Pd | SevenNet-l3i5 (machine-learned potential) | arithmetic mean of the Voigt and Reuss shear moduli 53.13 GPa | Young's modulus E in the Hill approximation 144.0 GPa | total energy relative to the hexagonal close-packed (A3) phase -10.84 meV atom⁻¹ | VRH Poisson's ratio 0.355 | longitudinal wave speed c$_L$ in a polycrystal 4.554 km/s | transverse wave speed c$_T$ in a polycrystalline solid 2.156 km/s; vs observed: shear modulus = 44.1 GPa (polycrystal, 293 K), Young's modulus = 121 GPa, Poisson's ratio = 0.39 (fcc, 298 K, annealed), longitudinal speed of sound = 4.68 km/s, transverse speed of sound = 1932 m/s (polycrystal, 293 K)